DFT results

gas-phase dissociative electron attachment e⁻ + CF3CHFCHF2 → CHF2CHF⁻ (as loosely held pieces) + CF3, parent molecule: 1,1,1,2,3,3-hexafluoropropane / r²SCAN-D4//ωB97X-D3(BJ) (remark: not checked against measurements) / thermochemical threshold energy at 0 K: 2.01 eV
the gas-phase dissociative ionization e⁻ + CO → C + O⁺ + 2 e⁻ / CCSD(T)//ωB97X-D3(BJ) (remark: not checked against measurements) / thermochemical threshold energy at 0 K: 24.50 eV
gas-phase ion-pair formation e⁻ + SbEtCl2 → SbEtCl⁺ + Cl⁻ + e⁻ / r²SCAN-D4//ωB97X-D3(BJ) (remark: not checked against measurements) / thermochemical threshold energy at 0 K: 7.73 eV
the gas-phase dissociative electron attachment e⁻ + RuOBr3 → RuOBr2⁻ + Br / r²SCAN-D4//ωB97X-D3(BJ) (remark: not checked against measurements) / thermochemical threshold energy at 0 K: -0.51 eV
gas-phase dissociative ionization e⁻ + H2 → H⁺ + H + 2 e⁻, parent molecule: hydrogen / CCSD(T)//ωB97X-D3(BJ) / thermochemical threshold energy at 0 K: 18.03 eV
dissociative electron capture by gaseous NbO2F to give NbOF⁻ and atomic oxygen / r²SCAN-D4//ωB97X-D3(BJ) (remark: not checked against measurements; a ground state's spin is unsure) / thermochemical threshold energy at 0 K: 5.47 eV
reaction SiHF2Cl(g) + e⁻ → SiF2Cl⁺(g) + H(g) + 2e⁻ / r²SCAN-D4//ωB97X-D3(BJ) (remark: not checked against measurements) / thermochemical threshold energy at 0 K: 12.60 eV
the gas-phase dissociative ionization e⁻ + AlCl2(StBu) → AlCl(StBu) + Cl⁺ + 2 e⁻ / ωB97M-V//ωB97X-D3(BJ) (remark: not checked against measurements) / thermochemical threshold energy at 0 K: 18.06 eV
the gas-phase dissociative electron attachment e⁻ + ZnEt(OiPr) → Zn(OiPr)⁻ + C2H5 / r²SCAN-D4//ωB97X-D3(BJ) (remark: not checked against measurements) / thermochemical threshold energy at 0 K: 1.09 eV
dissociative electron capture by gaseous SiCl3(NH2) to give SiCl2(NH2)⁻ and atomic chlorine / ωB97M-V//ωB97X-D3(BJ) (remark: not checked against measurements) / thermochemical threshold energy at 0 K: 2.49 eV
the gas-phase dissociative electron attachment e⁻ + MoF4Cl → MoF3Cl + F⁻ / PBE0-D3(BJ)//ωB97X-D3(BJ) (remark: not checked against measurements) / thermochemical threshold energy at 0 K: 0.55 eV
polar dissociation of an isolated CH3CHF2 molecule by electron impact to isomerized CHF2CH2⁺ and H⁻, parent molecule: 1,1-difluoroethane / CCSD(T)//ωB97X-D3(BJ) (remark: not checked against measurements) / thermochemical threshold energy at 0 K: 11.34 eV
electron-attachment-induced fragmentation of gaseous In(SH) into SH⁻ and a neutral indium atom / CCSD(T)//ωB97X-D3(BJ) (remark: not checked against measurements) / thermochemical threshold energy at 0 K: 0.94 eV
the gas-phase dissociative electron attachment e⁻ + ZnH(OH) → ZnH + OH⁻ / PBE0-D3(BJ)//ωB97X-D3(BJ) (remark: not checked against measurements) / thermochemical threshold energy at 0 K: 2.60 eV
reaction VO2(OH)(g) + e⁻ → VO(OH)⁺(g) + O(g) + 2e⁻ / CCSD(T)//ωB97X-D3(BJ) (remark: not checked against measurements; some of this molecule's thresholds have a large triples correction) / thermochemical threshold energy at 0 K: 13.99 eV
gas-phase DEA reaction SiF3I + e⁻ → SiF2I + F⁻ / B2GP-PLYP-D3(BJ)//ωB97X-D3(BJ) (remark: not checked against measurements) / thermochemical threshold energy at 0 K: 3.30 eV